First-principles data

[HSE06] SnGaTi₄ [P6̄m2, no. 187], (112̄0) plane strained biaxially by -1.5%: density of electronic states g(E) within roughly 0.2 eV on either side of the Fermi level = 0.581 states/eV per atom, energy relative to the unstrained structure = 6.324 meV per atom, average in-plane stress (tensile positive) = -4.096 GPa
[TASK] W₂VTa [Imm2, no. 44]: density of electronic states g(E) within roughly 0.2 eV on either side of the Fermi level = 0.765 states/eV per atom, mean Fermi velocity ⟨v_F⟩ = 5.013 10⁵ m/s